single Mo adatom on Ru(0001) with 0.25 ML Sn substituted into the top layer / PBEsol (remark: the added element's arrangement is assumed) / adatom–Ru bond length (shortest) at the most stable site: 2.32 angstrom / elevation above the unadsorbed surface's outermost atom at the energetically lowest site: 1.13 angstrom / Bader charge in the ground-state adsorption site: 0.43 e / absolute Hirshfeld spin moment of the adatom at its most stable site: 0.00 Bohr magnetons